Simulation summary

formula & case & theory & remark & result \\
\hline
wurtzite InN & Ir_In & DD-RSH-CAM + a hydrogenic model with r2SCAN's band mass & an unsure finite-size correction; spin-orbit coupling matters here, and is left out; less sure for a partly filled d or f shell; this method missed its lab check & (+/2+) charge transition level above the VBM 0.66 eV; (+/2+) charge transition level below the CBM 0.02 eV; (0/+) charge transition level above the VBM 0.68 eV; (0/+) charge transition level below the CBM 0.00 eV \\
substitutional bismuth on an zirconium site in a-ZrB2 & sample mean, one value per site & DFT-r2SCAN & a learned potential made the glass & Bader charge of Bi 0.26 e; atomic volume of Bi from Bader analysis 21.1 Å3; magnetic moment on Bi 0 μB; distance from Bi to its nearest neighbor 2.48 Å \\
interstitial O atom in the vicinity of the a-SiO2/a-InGaZnO4 interface & 4.7 Å into the amorphous InGaZnO4 from interface 1, bonded to 1 In + 1 O + 1 Zn at charge +2, bonded to 1 Ga + 1 In + 1 Zn at charge -2, Fermi level at the VBM of amorphous InGaZnO4, against O2 molecules & DFT-r2SCAN & one site in one model; not converged with the cell's size; not checked against measurements & E_f (q = +2) 0.55 eV; E_f (q = -1) 2.16 eV; E_f (q = -2) 2.71 eV \\
Si3N4 on the polar faces of GaN & Ga atom (bonded to 3 N at 1.98 to 2.06 Å and 1 Ga at 2.61 Å; 1.8 Å from the defect's centre; 6.1 Å into the GaN from the interface at the Ga face (0001) of GaN) at an N vacancy (charge -1; 6.0 Å into the GaN from the interface at the N face (000-1) of GaN) in a stack & r2SCAN ΔSCF on HSE06 geometries & atoms' shifts narrowly missed their lab check; one small model of the interface & ΔEB(Ga 2p) with respect to the mean EB inside the GaN without the defect -0.90 eV \\
bare monoclinic ZrO2(-111) & surface Zr atom (bonded to 6 O, and to Cl of the adsorbate; 1.3 Å below the adsorbate-free surface's top heavy atom; one of 4 alike) beside reacted GeCl4 (split into Cl3Ge (on O and Zr) and Cl (on Zr)), coverage 0.75 per nm² & HSE06 ΔSCF on r2SCAN+rVV10 geometries & its lab check passed, but had no case like this; other products may be lower; less sure for a transition metal in a compound & Zr 3d5/2 chemical shift referenced to the substrate's own Zr 3d5/2 line 0.06 eV \\
elementary step H2O2* → OOH* + H* on CO-covered Mo(110) with 12.5 preadsorbed CO per nm² & surface cell area 1.12 nm² & optB88-vdW//rev-vdW-DF2 & the same calculation in rev-vdW-DF2 missed its lab check on clean surfaces' barriers; the barrier may be far too high, as the path may not begin at the reactant's lowest pose; only an estimate, as no saddle converged; a reactant or product has no intact minimum; the clean surface's value is doubtful & transition-state energy relative to that on the clean surface, both referenced to the gas phase 1.05 eV \\
clean (010) face of orthorhombic NiSi (Pnma, shortest axis b) & surface Si atom (bonded to 4 Ni and Si, and to In of the adsorbate; level with the adsorbate-free surface's top heavy atom) beside intact adsorbed InCl3, surface coverage 0.89 nm⁻² & PBEsol ΔSCF on r2SCAN+rVV10 geometries & its lab check passed, but had no case like this; the thin slab distorts; the surface is metastable, as it has a lower form; partly dissociated, with a bond stretched by over 18%; at best metastable, as a reacted form is lower & Si 2p3/2 core-level binding energy (CLBE, Fermi-level reference, aligned to one measured peak) 99.58 eV; Si 2p3/2 chemical shift referenced to the substrate's own Si 2p3/2 line -0.19 eV \\
the reaction CH3OH* → CH3O* + H* on Ru(0001) precovered with 1.9 (Cp) per nm² & 1.59 nm² cell & RPBE//rev-vdW-DF2 & the clean surface's cell may differ in width & transition-state energy relative to that on the clean surface, both referenced to the gas phase 0.03 eV \\